First-principles data

At the HSE03 level, a two-dimensional crystal of ZnMoF6 in C2/m (number of layers: 1) shows a net moment of 0.25 μB per atom.
At the hybrid DFT (HSE06) level, the (10-10) surface plane of Zr2NiZn3 in P63/mmc (8.8 Å thick) shows a net moment of 0.35 μB per atom.
According to DFT (r2SCAN), NiCo in P2/m has a net moment of 1.28 μB per atom. Experimentally, NiCo (Fm-3m) has a saturation moment per atom of 1.2 μB (extrapolated to 0 K and infinite field, magnetic induction).
According to rev-vdW-DF2, a (110) film of FeSi (about 14 Å thick, with Mn for the outermost Fe) has a net moment of 0.18 μB per atom.
At the hybrid DFT (HSE06) level, the (10-10) surface plane of La2Fe3 in P-3m1 (7.0 Å thick) shows a net moment of 1.20 μB per atom.
At the TASK level, YFeCrSi2 in I-4m2 shows a net moment of 0.81 μB per atom.
According to DFT (r2SCAN), the (110) surface plane of Fe2Pt4Ni3 in C2/m (10.2 Å thick) has a net moment of 1.19 μB per atom.
According to DFT (r2SCAN), CoO8Cl2 in R-3 has a net moment of 0.27 μB per atom.